Calculated properties

| formula | symmetry | case | experimental value | functional | remark | result |
|---|---|---|---|---|---|---|
| WMo<sub>2</sub>VTe<sub>8</sub> | P3m1 | neutral tellurium-site vacancy (site 6 of 8), 36-atom simulation cell | - | rVV10 | - | calculated ε(lowest unoccupied) − ε(highest occupied) 0.092 eV |
| Co<sub>13</sub>Au<sub>2</sub>Ni<sub>12</sub> | Cm | near pair | - | r²SCAN | - | minimum Au–Au separation 2.639 Å |
| Sc<sub>5</sub>RhIn<sub>4</sub>(1 0 1) | P4/mmm | d<sub>slab</sub> = 12.5 Å | - | PBEsol | doubtful | net spin moment 0.02 Bohr magnetons per atom |
| Hf<sub>5</sub>CuZn<sub>4</sub> | P4/mmm | - | - | r²SCAN | - | N(E) within ~0.2 eV of E<sub>F</sub> 0.665 states/eV per atom |
| Sc<sub>4</sub>Al<sub>3</sub>N<sub>7</sub> | C2/m | germanium atom occupying an aluminum lattice site (site 1 of 2), 1 out of 9 | - | r²SCAN | - | energy of substitution 3.93 eV |
| AgAt | F-43m | neutral At vacancy, 32-atom cell, At-rich | - | HSE06 | doubtful: it includes the strain energy of another functional's geometry | formation enthalpy 3.22 eV |
| In<sub>6</sub>Ga<sub>12</sub>As<sub>3</sub>Bi<sub>2</sub>Sb<sub>13</sub> | P31m | middle one of the dopant pairs | - | TPSS | doubtful: it includes the strain energy of another functional's geometry | defect–defect interaction energy (negative if attractive) -0.054 eV |
| BeCd<sub>2</sub>O<sub>3</sub>(1 1 0) | Cmc2<sub>1</sub> | d<sub>slab</sub> = 15.0 Å | - | HSE12 | - | calculated minimum direct band gap 2.298 eV |
| Mg6ZnIn2 | P-62m | neutral In-on-Mg antisite (13-fold site), 27-atom cell | - | vdW-DF2 | - | N(E) within ~0.4 eV of E<sub>F</sub> 0.400 states/eV per atom |
| Nb<sub>2</sub>Pt<sub>3</sub>S<sub>8</sub>Se<sub>2</sub> | P-3m1 | neutral sulfur-on-niobium antisite, 45-atom simulation cell | - | optB88-vdW | doubtful: the cells may differ in a second way, such as a distortion that only some of them made, so their differences needn't come from the stated change | N(E) within ~0.4 eV of E<sub>F</sub> 0.269 states/eV per atom |
| Mg3Zn8Ga | Cm | neutral Zn vacancy (site 5 of 6), 36-atom cell | - | HSE06 | - | N(E) within ~0.4 eV of E<sub>F</sub> 0.247 states/eV per atom |
| SeS | P2<sub>1</sub>2<sub>1</sub>2<sub>1</sub> | antimony atom occupying a selenium lattice site (site 2 of 2), 1 out of 16 | - | r2SCAN+D4 | - | net μ<sub>spin</sub> per cell 1 μB; highest spin moment of any atom 0.272 μB |
| ordered ZrSe<sub>1.5</sub>Te<sub>0.5</sub> | Cm | 2D form, 2L | - | LDA | doubtful | WF 5.30 eV |
| Cu<sub>2</sub>Bi<sub>5</sub>O<sub>12</sub> | C2/m | neutral oxygen-site vacancy (next to 2 Bi and 2 Cu), 38-atom simulation cell | - | r²SCAN | - | N(E) within ~0.4 eV of E<sub>F</sub> 0.254 states/eV per atom; spin polarisation in the vicinity of the Fermi level -13.14 %; net μ<sub>spin</sub> per cell 4.01 μB; highest spin moment of any atom 0.987 μB |
| La<sub>3</sub>GaSi(0 1 0) | P2<sub>1</sub>/m | d<sub>slab</sub> = 4.9 Å | - | MS1 | doubtful: it includes the strain energy of another functional's geometry | surface formation energy 0.81 J/m^2 |
| CaAuZnGa<sub>2</sub> | Imm2 | - | - | r²SCAN | - | a-axis length 4.139 Å; lattice constant b 4.235 Å; c-axis length 11.16 Å |
| Rb3RhH6 | Fm-3m | Sr substituting for Rb (6-fold site), 1 in 12 | - | PET-OMat-S (machine-learned potential) | - | energy of substitution 0.69 eV |
| tetragonal BeAg2SnS4 | I-42m, tetragonal | (100)-oriented surface, film thickness 5.2 Å | - | PET-OMat-S (machine-learned potential) | - | surface formation energy 0.55 J/m^2 |
| MoCuAl<sub>4</sub> | I4/mmm | germanium atom occupying an aluminum lattice site, 1 out of 16 | - | r²SCAN | - | a-axis length 6.169 Å; c-axis length 5.507 Å; average distance from the impurity site to the 10 nearest atoms 2.825 Å; ΔV<sub>atom</sub>/V<sub>atom</sub> -0.256 % |
| MoCo<sub>5</sub>(10-10) | P-62m | d<sub>slab</sub> = 3.8 Å | - | PBEsol | - | N(E) within ~0.2 eV of E<sub>F</sub> 1.671 states/eV per atom; spin polarisation in the vicinity of the Fermi level -43.66 %; highest spin moment of any atom 1.454 μB |
| Te(0 0 1) | Pm-3m | d<sub>slab</sub> = 9.7 Å | - | r²SCAN | doubtful | N(E) within ~0.2 eV of E<sub>F</sub> 0.663 states/eV per atom |
| Sr<sub>3</sub>AuSn<sub>3</sub> | P-1 | neutral helium in an interstitial position, 28-atom supercell, referenced to the pure elements | - | r2SCAN+D3(BJ) | - | formation enthalpy 0.63 eV |
| Sr<sub>5</sub>Ca<sub>2</sub> | C2/c | - | - | PBEsol | - | a-axis length 18.25 Å; lattice constant b 7.065 Å; c-axis length 10.63 Å; density 2.514 g/cm3; ⟨d<sub>NN</sub>⟩ 4.028 Å; lattice angle β of the conventional cell 92.85 degrees |
| hexagonal LaCl<sub>3</sub> | - | - | Debye temperature 119 K (calorimetric, from heat capacity below 20 K, uncertainty 8 K) | PBEsol | - | elastic stiffness c44 26.58 GPa; VRH Poisson's ratio 0.278; longitudinal acoustic velocity (polycrystalline average) 3.949 km/s; v<sub>t</sub> (polycrystal) 2.192 km/s; Debye temperature Θ<sub>D</sub> from the average sound velocity 246.1 K |
| Sr3VPO8 | R3m | - | - | PBEsol | doubtful | electron effective mass 5.43 m_0 |
| CrBO<sub>4</sub> | I-4 | - | - | vdW-DF-cx | - | highest spin moment of any atom 0.900 μB |
| Ba<sub>5</sub>Au<sub>2</sub>O<sub>8</sub> | I4/mmm | neutral native oxygen interstitial, 30-atom simulation cell | - | DD-r2SCANH | doubtful: the moment doesn't fit the electron count, so bands are partly filled on this k-mesh | calculated largest spacing between adjacent energy levels near the Fermi level 1.893 eV; calculated ε(lowest unoccupied) − ε(highest occupied) 0.000 eV; net μ<sub>spin</sub> per cell 1.5 μB; highest spin moment of any atom 0.752 μB |
| RbTlI<sub>2</sub> | R3m | - | - | r²SCAN | - | volume 47.3 Å³/atom |
| LaTaN<sub>2</sub>O(0 1 0) | Pbcm | d<sub>slab</sub> = 5.6 Å | - | vdW-DF | - | VBM depth below vacuum 4.33 eV |
| CsInBr3 | R-3 | (10-10) surface, 9.4 Å film | - | HSE06 | - | E<sub>vac</sub> − E<sub>CBM</sub> 3.93 eV |
| CrS<sub>2</sub> | R3m | 2D form, number of layers: 1 | - | rVV10 | - | calculated minimum direct band gap 0.898 eV |
| CsCuF3 | I4/mcm | - | - | PBEsol | - | elastic stiffness c33 131.9 GPa; elastic stiffness c44 22.68 GPa; VRH Poisson's ratio 0.276; longitudinal acoustic velocity (polycrystalline average) 3.274 km/s; v<sub>t</sub> (polycrystal) 1.821 km/s; Debye temperature Θ<sub>D</sub> from the average sound velocity 238.2 K |